Simulation summary

[r²SCAN on r²SCAN+rVV10 geometries] hydroxylated monoclinic (-111) HfO2 with surface densities of 2.3 × 10¹⁴ cm⁻² terminal OH, 2.3 × 10¹⁴ cm⁻² bridging OH and 2.3 × 10¹⁴ cm⁻² H2O, adsorbed product of the step O-H* + InMe3 → O-InMe2* + CH4, coverage 0.76 per nm² (remark: the product may have lower forms): change in the vacuum energy level from the adsorbate-free to the adsorbate-covered surface = -0.10 eV